Formula & Space group & System & Theory & Result \\
\hline
Zn$_{5}$AuNi$_{6}$ & P2/m & neutral zinc monovacancy (next to 8 Ni and 4 Zn), 24-site supercell & HISS & density of states within about 0.4 eV of the Fermi level 0.258 states/eV per atom \\
Ti$_{6}$GeSi$_{2}$ & P31m & - & r2SCAN+SOC & density of states within about 0.4 eV of the Fermi level 0.636 states/eV per atom \\
PbTe$_{3}$ & P4/nmm & aluminum dopant on a lead site, 1 out of 8 & HSE & density of states within about 0.4 eV of the Fermi level 0.375 states/eV per atom \\
Ga$_{3}$Ba$_{4}$Ge & Pmm2 & neutral barium monovacancy (next to 8 Ba, 5 Ga and 2 Ge), 32-site supercell & HSE & density of states within about 0.4 eV of the Fermi level 0.644 states/eV per atom \\
CuRhZrMg & F$\bar{4}$3m & - & HLE17 & density of states within about 0.4 eV of the Fermi level 0.815 states/eV per atom \\
Ni$_{2}$LaSbN & Cmcm & - & HSE & density of states within about 0.4 eV of the Fermi level 0.398 states/eV per atom \\
Sn$_{7}$Ir$_{5}$ & I4mm & indium dopant on a tin site (site 1 of 3), 1 out of 21 & rev-vdW-DF2 & density of states within about 0.4 eV of the Fermi level 0.404 states/eV per atom \\
Nb$_{3}$Ta$_{3}$As$_{2}$P$_{4}$ & Imm2 & neutral niobium antisite on the tantalum site (next to 6 P), 48-site supercell & r2SCAN+SOC & density of states within about 0.4 eV of the Fermi level 0.191 states/eV per atom \\
Ta$_{3}$TiC$_{2}$Sn$_{2}$ & P3m1 & neutral carbon monovacancy (next to 6 Ta), 32-site supercell & LDA & density of states within about 0.4 eV of the Fermi level 0.536 states/eV per atom \\
Al$_{5}$Ni$_{2}$TaTi$_{2}$ & P4/mbm & neutral tantalum antisite on the nickel site, 40-site supercell & GGA-PBEsol & density of states within about 0.4 eV of the Fermi level 0.622 states/eV per atom \\
ZnRu$_{2}$La$_{5}$ & Fmmm & barium dopant on a lanthanum site (3-fold site), 1 out of 20 & HISS & density of states within about 0.4 eV of the Fermi level 0.707 states/eV per atom \\
Au$_{2}$PtY & I$\bar{4}$m2 & neutral platinum self-interstitial, 36-site supercell & LDA & density of states within about 0.4 eV of the Fermi level 0.369 states/eV per atom \\
Ga$_{4}$Pt$_{3}$IrLa$_{2}$ & C222 & silicon dopant on a gallium site (site 3 of 3), 1 out of 12 & r²SCAN & density of states within about 0.4 eV of the Fermi level 0.523 states/eV per atom \\
AlAg & Fd$\bar{3}$m & zinc dopant on an aluminum site, 1 out of 16 & GGA-PBEsol & density of states within about 0.4 eV of the Fermi level 0.352 states/eV per atom \\
Ti6SnPb & Amm2 & - & SOGGA11 & density of states within about 0.4 eV of the Fermi level 1.216 states/eV per atom \\
AlZr$_{4}$C$_{2}$Sb & P$\bar{6}$m2 & neutral aluminum antisite on the zirconium site (site 2 of 2), 32-site supercell & r²SCAN & density of states within about 0.4 eV of the Fermi level 0.403 states/eV per atom \\
ordered Ba$_{0.5}$Ca$_{0.5}$Au & Fm$\bar{3}$m & neutral calcium antisite on the gold site, 32-site supercell & r²SCAN & density of states within about 0.4 eV of the Fermi level 0.648 states/eV per atom \\
CuAuV$_{4}$C$_{2}$ & P$\bar{6}$m2 & zinc dopant on a copper site, 1 out of 4 & HISS & density of states within about 0.4 eV of the Fermi level 0.480 states/eV per atom \\
In$_{3}$Hf$_{10}$Sb$_{3}$ & P$\bar{6}$2m & - & r2SCAN+SOC & density of states within about 0.4 eV of the Fermi level 0.589 states/eV per atom \\
SrWF5 & C2/c & - & GGA-PBEsol & density of states within about 0.4 eV of the Fermi level 0.782 states/eV per atom \\
Zr$_{2}$Al$_{4}$C$_{5}$ & R$\bar{3}$m & chlorine dopant on a carbon site (next to 3 Al and 3 Zr), 1 out of 20 & AM05 & density of states within about 0.4 eV of the Fermi level 0.145 states/eV per atom \\
Al$_{2}$Pd$_{9}$V & P4/mmm & cobalt dopant on a palladium site (site 1 of 4), 1 out of 36 & GGA-PBEsol & density of states within about 0.4 eV of the Fermi level 0.643 states/eV per atom; spin polarisation near the Fermi level -11.95 %; net spin moment of the cell 1.445 μB; largest spin moment on one atom 1.472 μB \\
Nb6PtB7 & P1 & close pair & r²SCAN & density of states within about 0.4 eV of the Fermi level 0.315 states/eV per atom; interaction energy of the pair (negative for attraction) -0.319 eV \\
Ag$_{4}$Mg$_{7}$Ca$_{3}$ & C2/m & - & HISS & density of states within about 0.4 eV of the Fermi level 0.436 states/eV per atom \\